First-principles data

Q: What does rev-vdW-DF2 on r2SCAN+rVV10 geometries give for isolated Sb atom on free-standing monolayer 1H-MoS<sub>2</sub> with one Nb-for-Mo substitution (remark: not checked against measurements; assumes that the spin changes freely)?
A: The barrier to pass through the sheet from where it lands is 6.46 eV.

Q: What does HSE06+rVV10 on r2SCAN+rVV10 geometries give for one Zr atom on free-standing monolayer h-BN with a single B vacancy whose 3 rim atoms are replaced by O (remark: not checked against measurements; a trap on the path costs more to leave; the highest hop lies on one face, not in the crossing; assumes that the spin changes freely)?
A: The barrier to pass through the sheet from where it lands is 1.21 eV.

Q: What does r2SCAN+rVV10 on rev-vdW-DF2 geometries give for single Cs atom on free-standing ML 1H-TaS<sub>2</sub> with one empty S column (remark: not checked against measurements; noisy, as this method makes the sheet falsely magnetic)?
A: The barrier to pass through the sheet from where it lands is 5.26 eV.

Task: estimate the r2SCAN+rVV10 on rev-vdW-DF2 geometries result for 1H-TaS<sub>2</sub> monolayer, free-standing, with one top-side S point vacancy and one Ru atom (remark: not checked against measurements; a trap on the path costs more to leave; from below, a trap on the path costs more to leave; noisy, as this method makes the sheet falsely magnetic).
Answer: barrier to pass through the sheet from where it lands (from above) 1.92 eV and barrier to pass through the sheet from where it lands (from below) 1.65 eV

Q: What does r2SCAN+rVV10 give for one Mo atom on unsupported monolayer h-BN with one missing N atom (remark: not checked against measurements; assumes that the spin changes freely)?
A: The barrier to pass through the sheet from where it lands (from above) is 3.17 eV and the barrier to pass through the sheet from where it lands (from below) is 3.17 eV.

Task: estimate the r2SCAN+rVV10 result for 1H-WS<sub>2</sub> monolayer, free-standing, with one top-side S point vacancy and one Zr atom (remark: not checked against measurements).
Answer: barrier to pass through the sheet from where it lands (from above) 7.06 eV and barrier to pass through the sheet from where it lands (from below) 3.64 eV

Q: What does rev-vdW-DF2 on r2SCAN+rVV10 geometries give for single Pt atom on freestanding pristine monolayer GaSe (remark: not checked against measurements; a trap on the path costs more to leave)?
A: The barrier to pass through the sheet from where it lands is 0.48 eV.

Task: estimate the RPBE on r2SCAN+rVV10 geometries result for single Ti atom on freestanding pristine monolayer GaSe (remark: not checked against measurements; a trap on the path costs more to leave; the highest hop lies on one face, not in the crossing; this method shows no barrier at that structure).
Answer: barrier to pass through the sheet from where it lands -0.03 eV

Task: estimate the HSE06+rVV10 on r2SCAN+rVV10 geometries result for one Ir atom on free-standing monolayer 1H-MoSe2 with two Se vacancies, one in each face and as close as they can be (remark: not checked against measurements; leaving the opening costs more).
Answer: barrier to pass through the sheet from where it lands 0.40 eV

Task: estimate the r2SCAN+rVV10 result for single indium adatom on suspended monolayer SnS<sub>2</sub> (1T polytype) without defects (remark: not checked against measurements; may not be converged).
Answer: barrier to pass through the sheet from where it lands 3.65 eV and barrier to pass through the sheet from its deepest site 3.86 eV

Q: What does rev-vdW-DF2 on r2SCAN+rVV10 geometries give for one Cr atom on a free-standing h-BN sheet, one layer thick, with a 21.8° grain boundary built from 5-7 dislocation cores with B-B bonds (remark: not checked against measurements; assumes that the spin changes freely)?
A: The barrier to pass through the sheet from where it lands (from above) is 2.28 eV and the barrier to pass through the sheet from where it lands (from below) is 2.10 eV.

Task: estimate the RPBE on r2SCAN+rVV10 geometries result for one In atom on free-standing graphene with a single C vacancy, at 6% biaxial tension (remark: not checked against measurements).
Answer: barrier to pass through the sheet from where it lands 0.68 eV

Task: estimate the HSE06+rVV10 on r2SCAN+rVV10 geometries result for one lithium atom on an unsupported 1H-MoS<sub>2</sub> monolayer with two neighbouring columns of sulfur removed (remark: not checked against measurements).
Answer: barrier to pass through the sheet from where it lands 2.19 eV

Q: What does rev-vdW-DF2 on r2SCAN+rVV10 geometries give for one Al atom on free-standing pristine monolayer 1T-ZrS2 (remark: not checked against measurements; may not be converged)?
A: The barrier to pass through the sheet from where it lands is 2.55 eV.

Task: estimate the RPBE on r2SCAN+rVV10 geometries result for single V atom on unsupported 1H-phase WS<sub>2</sub> monolayer with one W atom removed (remark: not checked against measurements; a trap on the path costs more to leave; leaving the opening costs more; this method shows no barrier at that structure).
Answer: barrier to pass through the sheet from where it lands -0.02 eV

Task: estimate the RPBE on r2SCAN+rVV10 geometries result for isolated Ru atom on free-standing monolayer 1H-MoS<sub>2</sub> with one Re-for-Mo substitution (remark: not checked against measurements).
Answer: barrier to pass through the sheet from where it lands 3.42 eV